DFT results

Compound & Case & Method & Remark & Mean Bader charge of Y [e] & Mean Bader charge of Zr [e] & Mean Bader charge of O [e] \\
\hline
tetragonal (P42/nmc) ZrO2 with Y on 6.25% of the cation sites and compensating vacancies on 1.56% of the O sites & clamped to the polar phase's (111) plane at +2% biaxial strain, in its own lowest orientation, one quasi-random Zr30Y2O63 cell & r2SCAN+rVV10 & the tetragonal cell is distorted, and is tetragonal only on average & 2.26 & 2.69 & -1.35 \\